Calculated properties

[TASK] a Si dangling bond (backed by three N) with added SH near the interface of Si3N4 on the polar faces of GaN, 1.0 Å into the amorphous Si3N4 from interface 2, the N face, (000-1), of GaN against Si3N4 (remark: one site in one model; a metastable level in HSE06; a lower structure may be missing; the passivant also bonds to other atoms; the passivant doesn't stay bonded at the defect; the defect moves or rebonds away from this site; a nearby site is lower; a lower state of another sort isn't counted; the same calculation in HSE06 missed its lab check): ε(+2/+1) − E_VBM, GaN = 3.01 eV
[binary-encounter-Bethe (BEB) theory on G0W0 levels//ωB97X-D3(BJ)] gaseous ScCl3(thf), name: trichloro(tetrahydrofuran)scandium (remark: not checked against measurements): total ionisation cross section σ_ion for 100 eV electrons = 25.0 Å², total ionisation cross section σ_ion for 200 eV electrons = 19.7 Å², total ionisation cross section σ_ion for 500 eV electrons = 11.5 Å², total ionisation cross section σ_ion for 1000 eV electrons = 6.95 Å²
[RPBE] a 2-atom Mn cluster on bare TaC(100), lowest form found, unreacted with the surface (remark: the same calculation in r2SCAN+rVV10 missed its lab check): E_b/n relative to isolated adatoms (positive = attractive) = 0.47 eV, energy to remove one atom from the cluster as an isolated adatom = 0.93 eV, per-atom atomization energy of the supported cluster, to free atoms and the bare surface = 2.16 eV
[r2SCAN+rVV10//rev-vdW-DF2] dissociation of adsorbed cyclo[CH2CH2CH2CHCH] into adsorbed cyclo[CH2CH2CHCHCH] and adsorbed H on the Si/Ti-terminated C54-TiSi2(131) slab (axis convention a < b < c) (remark: the same calculation in rev-vdW-DF2 missed its lab check): forward activation barrier from the adsorbed reactant = 0.67 eV, transition-state energy referenced to the vapour-phase reactant = -0.73 eV
[r2SCAN] AlSb (F-43m) with Ge on 6.25% of the Sb sites (1.1×10²¹ cm⁻³), periodic array of neutral dopants, at the undoped r2SCAN+rVV10 lattice, no spin-orbit coupling (remark: not checked against measurements): Fermi energy measured down from the top of the valence band in the dopant-free host with as many holes and a uniform neutralizing background = 0.271 eV
[HSE06] Ga dangling bond (backed by three N) after O addition, near the Al2SiO5/GaN(0001) interface, interface 1 (Al2SiO5 on Ga-polar GaN(0001)), 0.8 Å into the GaN (remark: one site in one model; the passivant also bonds to other atoms): net spin magnetic moment in charge state +1 = 0.00 μB, nearest-neighbor distance of the O atom, to O, charge state +1 = 1.451 Å, IAO partial charge on O (charge state +1) = -0.43 e
[r2SCAN] AlN (space group #186), (11-22) face, wurtzite structure, 18.4 Å slab, relaxed in the 1×1 cell, a corrugated cut whose sides interlock by 0.31 Å, with Al outermost on one side and N on the other, on the side cut with N outermost, for the Al atom 1.28 Å below the outermost atom (remark: may depend on the slab's thickness): outward relaxation relative to the bulk-terminated position = 0.02 Å, lateral displacement relative to the bulk-terminated position = 0.15 Å, q_Bader = 2.40 e, minimum Al-N distance = 1.83 Å, atomic magnetic moment = 0.01 μB
[optB88-vdW//rev-vdW-DF2] SiF4/PtSi(011) (b < a < c setting, Si-terminated) with 10.1 Si/nm² preadsorbed, surface cell area 1.58 nm² (remark: the same calculation in rev-vdW-DF2 missed its lab check on clean surfaces): adsorption energy (negative values indicate binding) = -0.32 eV, change in E_ads with respect to the pristine surface (positive = less strongly bound) = -0.02 eV
[DD-PBE0] interstitial O in amorphous Ga-Zn oxide (Ga:Zn = 5:1), at a site where it rests at charge 0 as a peroxide ion, with O bonded to Ga at 1.90 Å, Ga at 2.23 Å, Zn at 2.36 Å, and O bonded to Ga at 1.96 Å, Ga at 2.08 Å (remark: a learned potential made the glass; not checked against measurements, and a related check on crystals missed; a single hole may be bound too weakly; one site in one model; a lower form exists): charge-state transition level (-/2-) under the CBM = 2.75 eV, charge-state transition level (-/2-) referenced to the VBM = 2.20 eV
[binary-encounter-Bethe (BEB) theory on G0W0 levels//ωB97X-D3(BJ)] gaseous Ta(NtBu)(NH2)3, name: triamido(tert-butylimido)tantalum (remark: not checked against measurements): total ionisation cross section σ_ion for 10 eV electrons = 0.585 Å², total ionisation cross section σ_ion for 12 eV electrons = 2.02 Å², total ionisation cross section σ_ion for 15 eV electrons = 5.32 Å², total ionisation cross section σ_ion for 20 eV electrons = 11.8 Å², total ionisation cross section σ_ion for 30 eV electrons = 20.5 Å², total ionisation cross section σ_ion for 50 eV electrons = 27.4 Å²
[r2SCAN+rVV10] bare Cu2O(111) surface with no adsorbates, band of the Hf-Cl stretch of Cl bonded to Hf (mixed with the Cu-O stretch of O bonded to three Cu and Hf; one mode per cell) at the reacting site after the step HfCl4 → HfCl3* + Cl*, cell area 1.2 nm² (remark: another termination may be more stable; the product may have lower forms): mean internuclear distance r of the bonds taking part in the stretch = 2.350 Å, longitudinal interatomic force constant (Cartesian IFC) of the bond = 12.9 eV/Å²
[HSE06-D3(BJ)//r2SCAN+rVV10 with a ωB97M-V cluster correction] hydrogen-passivated Si(100)-2×1 surface with one hydrogen atom on each dimer atom, etch step (*Si)2(*SiH)SiI + I2(g) → (*Si)(*SiH)SiI2 + *SiI (I2 breaking the Si-Si back bond), 1.18 nm² surface cell (remark: not checked against measurements): adsorption energy E_ads before reaction (negative = exothermic) = -0.45 eV, ΔE (separated reactants → product) = 0.29 eV